DFT (PBE) run on ZnNi2O4 [Imma] finished: magnetic moment = 0.11 μB per atom
WC run on HfZr2VN4 [P4mm] finished: magnetic moment = 0.20 μB per atom
hybrid DFT (HSE06) run on VFeP2S6 [C2], at 1 GPa finished: magnetic moment = 0.10 μB per atom
DFT-LDA run on Fe2IrNi [P2/m] (remark: not the ground state) finished: magnetic moment = 1.08 μB per atom
DFT (r2SCAN) run on RuCo4Ni2 [Cm] finished: magnetic moment = 1.31 μB per atom
DFT (r2SCAN) run on La3CrO6 [Cmc2_1] finished: magnetic moment = 0.30 μB per atom
DFT (r2SCAN) run on BaCd2Cr6O12 [P-6] finished: magnetic moment = 0.86 μB per atom
WC run on CoFe [R-3m] finished: magnetic moment = 2.07 μB per atom; vs measured: CoFe (CsCl type (B2), Pm-3m): saturation moment per atom 2.35 μB (atomically ordered)
hybrid DFT (HSE06) run on Na2Ti3Cl8 [R-3m] finished: magnetic moment = 0.46 μB per atom
revPBE run on LaYCr2O6 [R3] finished: magnetic moment = 0.00 μB per atom
DFT (r2SCAN) run on RuCoPtNi [Pmmm] finished: magnetic moment = 1.36 μB per atom
AM05 run on Pd3Ni5 [Pm], under biaxial strain of -1.2% in the (001) plane finished: magnetic moment = 0.54 μB per atom
DFT (PBEsol) run on NiClI, 2D sheet, strained +1% along both in-plane axes finished: magnetic moment = 0.67 μB per atom
rev-vdW-DF2 run on Ge2VSbTe5 [P3m1], under biaxial strain of -1.5% in the (0001) plane finished: magnetic moment = 0.23 μB per atom
DFT (PBE) run on Fe2PtNi5 [P4/mmm], -0.5% uniaxial strain along [001] finished: magnetic moment = 1.19 μB per atom
PBE+U run on MnP2F12 [I-42d] finished: magnetic moment = 0.33 μB per atom